compound; symmetry; system; theory; result; experiment
Na15Zr8ClO24; Cm; -; DFT-HSE06; "density 4.02 g/cm³; energy above competing phases 63 meV/atom"; -
Ta2Au2Ge; P21/m, #11; -; DFT-r2SCAN; "density 16.08 g/cm³; energy above competing phases 50 meV/atom; cohesive energy 5.52 eV/atom; states at Fermi level 0.39 per eV per atom"; -
MgZnMo2N4; P-3m1, #164; -; DFT-r2SCAN; "density 7.22 g/cm³; energy above competing phases 11 meV/atom; cohesive energy 4.94 eV/atom"; -
Li2SrCr2Se5; C2/m; -; DFT-r2SCAN; "density 4.75 g/cm³; energy above competing phases 87 meV/atom; cohesive energy 3.74 eV/atom"; -
Sr2AlO3; Immm, #71; -; DFT-r2SCAN; "density 4.77 g/cm³; energy above competing phases 176 meV/atom; cohesive energy 5.41 eV/atom; states at Fermi level 0.08 per eV per atom"; -
PdAgGa2; P42/mnm, #136; -; DFT-r2SCAN; "density 8.25 g/cm³; energy above competing phases 149 meV/atom; cohesive energy 3.36 eV/atom; states at Fermi level 0.38 per eV per atom"; -
BiAsS3; P1; -; r2SCAN+rVV10; "density 5.13 g/cm³; energy above competing phases 15 meV/atom; cohesive energy 3.27 eV/atom"; -
Au2SiTe3; P1; no spin; r2SCAN+rVV10; "density 7.71 g/cm³; cohesive energy 3.32 eV/atom"; -
Co3B2; P63/mmc; -; DFT-r2SCAN; "density 7.62 g/cm³; energy above competing phases 209 meV/atom; cohesive energy 5.33 eV/atom; states at Fermi level 0.54 per eV per atom"; -
CmNi; Cmcm, #63; -; DFT-r2SCAN; "density 12.59 g/cm³; energy above competing phases -23 meV/atom; cohesive energy 4.53 eV/atom; states at Fermi level 0.58 per eV per atom"; -
CrSi3; C2/m; -; DFT-r2SCAN; "density 4.16 g/cm³; energy above competing phases 104 meV/atom; cohesive energy 4.47 eV/atom; states at Fermi level 0.11 per eV per atom"; -
CaTi5Ag; P6/mmm, #191; -; DFT-r2SCAN; "density 4.65 g/cm³; energy above competing phases 299 meV/atom; cohesive energy 3.84 eV/atom; states at Fermi level 1.02 per eV per atom"; -
Ni2ZrSn; Fm-3m; -; DFT-r2SCAN; "density 8.82 g/cm³; energy above competing phases 73 meV/atom; states at Fermi level 0.51 per eV per atom"; density 8.82 g/cm³ (MnCu2Al type (Heusler), X-ray density, X-ray powder diffraction)
Ga3P4; C2; -; r2SCAN+rVV10; "density 3.96 g/cm³; energy above competing phases 64 meV/atom; cohesive energy 3.70 eV/atom"; -
YRhOsS5; C2/m, #12; -; r2SCAN+rVV10; "density 6.61 g/cm³; energy above competing phases 84 meV/atom; cohesive energy 5.34 eV/atom; states at Fermi level 0.12 per eV per atom"; -
NaMnMoO4F; C2/c, #15; -; r2SCAN+U; "density 3.58 g/cm³; energy above competing phases 7 meV/atom"; -
Sn3BN5; P21/m, #11; -; DFT-r2SCAN; "density 6.94 g/cm³; cohesive energy 4.47 eV/atom"; -
GdHfB4; P6/mmm, #191; -; DFT-r2SCAN; "density 9.48 g/cm³; energy above competing phases 10 meV/atom; cohesive energy 6.67 eV/atom; states at Fermi level 0.19 per eV per atom"; -
Cu2O3; R-3c, #167; -; DFT-r2SCAN; "density 6.20 g/cm³; cohesive energy 3.82 eV/atom"; -
BaSn2As2; P63/mmc, #194; -; r2SCAN+rVV10; "density 6.00 g/cm³; energy above competing phases 16 meV/atom; cohesive energy 3.70 eV/atom; states at Fermi level 0.02 per eV per atom"; -
AgBi2Te4; R-3m, #166; -; r2SCAN+rVV10; "density 7.89 g/cm³; energy above competing phases 39 meV/atom; cohesive energy 2.78 eV/atom; states at Fermi level 0.71 per eV per atom"; -
CaCu4O3; Pmmm, #47; -; DFT-r2SCAN; "density 6.09 g/cm³; energy above competing phases 93 meV/atom; cohesive energy 4.38 eV/atom; states at Fermi level 0.12 per eV per atom"; -
SrNi2C2; Pm; -; DFT-r2SCAN; "density 4.88 g/cm³; energy above competing phases 138 meV/atom; cohesive energy 5.28 eV/atom; states at Fermi level 0.24 per eV per atom"; -
Bi2Co2O5; Pc; -; r2SCAN+U+rVV10; "density 7.80 g/cm³; energy above competing phases 80 meV/atom"; -
Ca6TiO8; Fm-3m, #225; spin polarization neglected; DFT-r2SCAN; "density 3.31 g/cm³; cohesive energy 5.94 eV/atom"; -
Ag2FeO4; Fddd, #70; -; DFT-r2SCAN; "density 6.00 g/cm³; energy above competing phases 84 meV/atom; cohesive energy 3.74 eV/atom"; -
RhInSb2; Immm, #71; -; r2SCAN+rVV10; "density 7.49 g/cm³; energy above competing phases 117 meV/atom; cohesive energy 3.82 eV/atom; states at Fermi level 0.17 per eV per atom"; -
KBaNbMoO6; P-43m, #215; -; DFT-r2SCAN; "density 5.88 g/cm³; energy above competing phases -1 meV/atom; cohesive energy 5.92 eV/atom; states at Fermi level 0.06 per eV per atom"; -
CaCd2Cl6; P-31m, #162; -; DFT-r2SCAN; "density 3.42 g/cm³; energy above competing phases 12 meV/atom; cohesive energy 3.15 eV/atom"; -
InWN3; R-3m; -; DFT-r2SCAN; "density 6.18 g/cm³; energy above competing phases 129 meV/atom"; -
Y5Sb3O14; P1, #1; spin polarization neglected; DFT-r2SCAN; "density 5.76 g/cm³; cohesive energy 6.02 eV/atom"; -
Li4CoFeS4; P1; -; DFT-r2SCAN; "density 2.72 g/cm³; energy above competing phases 89 meV/atom; cohesive energy 3.79 eV/atom"; -